When Ba2Cd2Au4ZnAg (space group C222, No. 21) is calculated with OFR2, the density of states within about 0.4 eV of the Fermi level is 0.412 states/eV per atom.
When TiIr3 (space group Pm-3m, No. 221) (keeping the TiNi3 lattice) is calculated with DFT (r2SCAN), the phonon-limited resistivity at 300 K is 4.5 μΩ cm.
We ran DFT-PBEsol on K2CdSiS4 (space group I-42m, No. 121) and found that its formation energy is -1.00 eV per atom.
When Zn5In2S8 (space group I-4m2) is calculated with PBEsol+D3, the electron effective mass is 0.17 electron masses.